Simulation summary

With HSE06, we obtain for orthorhombic MgCs6Ge8 (space group #42) a calculated band-gap energy of 1.86 eV.
With r²SCAN, we obtain for cubic MnTa (space group #221) a total magnetic moment per atom of 0.00 μB per atom.
Calculations on orthorhombic Mn3NaO6 (space group #63) with r²SCAN+U+rVV10 yield a modulus of rigidity (G) of 41 GPa and an elastic modulus (E) of 104 GPa.
With HSEsol, we obtain for double perovskite InCs2SbCl6 a calculated minimum direct band gap of 0.90 eV, a calculated E_g^SOC of 0.52 eV, a crystallographic density D_x of 3.47 g/cm³ and a decomposition energy (negative if stable) of 131 meV/atom.